When tetragonal Ag1 Au2 Sb1 (space group P4/mmm) is calculated with DFT-PBEsol, the E_form is 0.11 eV atom⁻¹.
When triclinic Bi1 Co2 Cu2 In2 Sb1 (space group P1) (P1 site ordering, fraction of unlike pairs = 67%) is calculated with DFT-PBEsol, the E_form is 0.09 eV atom⁻¹.
We ran DFT-HSE06 on AgAuNiIn (space group P3m1) and found that its E_form is 0.12 eV atom⁻¹.
When orthorhombic Au2 Ba1 Hf1 Te4 (space group I222) is calculated with DFT-HSE06, the E_form is -0.83 eV atom⁻¹.
When monoclinic Re1 S4 Sn1 (space group C2/m) is calculated with DFT-PBEsol (remark: doubtful: it includes the strain energy of another functional's geometry), the E_form is -0.31 eV atom⁻¹.
When tetragonal Al2 Co2 Fe1 Ir1 Ti2 (space group P-4m2) is calculated with DFT (LDA) (remark: doubtful: it includes the strain energy of another functional's geometry), the E_form is -0.74 eV atom⁻¹.
We ran DFT-r2SCAN on orthorhombic Mo1 Pt8 Ta1 (space group Cmmm) and found that its E_form is -0.31 eV atom⁻¹.
When rhombohedral Pb1 Rh4 Sc2 Zn1 (space group R-3m) is calculated with MS-B86bl (remark: doubtful: it includes the strain energy of another functional's geometry), the E_form is -0.71 eV atom⁻¹.
When monoclinic Co1 Fe5 Ni1 (space group Cm) is calculated with PET-OMat-S (machine-learned potential), the E_form is 0.00 eV atom⁻¹.
We ran DFT-PBEsol on monoclinic Co1 Pd2 Si4 Ti1 (space group Pm) and found that its E_form is -0.55 eV atom⁻¹.
We ran DFT-PBEsol on monoclinic Au6 Cd1 Mn1 (space group C2/m) and found that its E_form is -0.09 eV atom⁻¹.
When monoclinic Ge1 Ni2 Pt2 Si3 (space group Pm) is calculated with MACE-MPA-0 (machine-learned potential), the E_form is -0.54 eV atom⁻¹.